1. V_O in a-In-Ga-Zn-O (In:Ga:Zn = 1:3:2), 168-atom sample no. 7: r2SCAN (remark: a learned potential made the glass; not checked against measurements) macroscopic migration barrier, highest saddle on the easiest long-range path minus deepest-site energy, q = +2 1.26 eV
2. the gas-phase dissociative ionization e⁻ + Si(vinyl)F2 → SiF2⁺ + C2H3 + 2 e⁻: B2GP-PLYP-D3(BJ)//ωB97X-D3(BJ) (remark: not checked against measurements) Eth (thermochemical, 0 K) 12.78 eV
3. the gas-phase oxidative addition MoCp(CO)(NO) + HCl → MoHCpCl(CO)(NO): r2SCAN-D4//ωB97X-D3(BJ) (ωB97X-V for some structures) (remark: the same calculation in ωB97M-V missed its lab check on transition metals' reaction enthalpies) enthalpy of reaction at 298 K -170.5 kJ/mol
4. gas-phase dissociative electron attachment e⁻ + TiCp(OH) → Ti(OH) + Cp⁻: CCSD(T)//ωB97X-D3(BJ) (remark: not checked against measurements; a ground state's spin is unsure) Eth (thermochemical, 0 K) 3.04 eV
5. clean platinum (111) surface, reaction [C4H9S]* + MoO2Cl2 → Cl* + [C4H9S]MoO2Cl at a full inhibitor layer of butanethiol (bound by BuSH → C4H9S* + ½ H2; 5.4 per nm²), less one molecule per cell,, 1.67 nm² cell: optB88-vdW//r2SCAN+rVV10 (remark: not checked against measurements; from a constrained structure, not a true saddle; the products lie above the transition state; the top may be a constrained point on the way into the layer) energy of the transition state with respect to the separated reactants -0.27 eV
6. CH₃C(CH₃)O* + O* → CH₃C(CH₂)O* + OH* step on the (110) surface of Mo: r2SCAN+rVV10//rev-vdW-DF2 (remark: the same calculation in rev-vdW-DF2 missed its lab check) reaction barrier referenced to the separately adsorbed reactants 1.34 eV
7. a free-standing (011) film of 8 cation layers cut from polar orthorhombic (Pca21) HfO2, polar axis c, 1×2 cell, with 3 × (OH⁻ added on the positive face and H⁺ added on the negative face) per 74 Å² cell: one-shot HSE06 on r2SCAN+rVV10 orbitals and geometries (remark: not checked against measurements) energy of the parent bulk crystal relative to the bulk monoclinic (P21/c) phase 71.9 meV per cation
8. amorphous SiO2 with 4.1 OH per nm², reaction [C5H9O2]* + Mo(CO)6 → [C5H9O2]Mo(CO)5* + CO at a full inhibitor layer of pivalic acid (bound by tBuCOOH + OH* → C5H9O2* + H2O; 2.8 per nm²), less one molecule per cell,, 1.45 nm² cell: ωB97M-V//r2SCAN+rVV10 (remark: not checked against measurements; an unconfirmed saddle; one patch of a glass that a learned potential made; the slab has a lower form) energy of the transition state with respect to the separated reactants 0.58 eV, ETS − EIS, with the adsorbed state as initial state (IS) 1.30 eV